Computed values

## a single S adatom on W(100)
r²SCAN+rVV10 results
remark: the slab's magnetism may be an artefact
shortest adatom–W bond length at the global-minimum site: 2.52 Å
height above the topmost atom of the clean surface at the most stable adsorption site: 1.15 Å
Bader charge in the ground-state adsorption site: -1.08 e
abs(m_s) of the adatom from Hirshfeld partitioning, lowest-energy adsorption site: 0.00 Bohr magnetons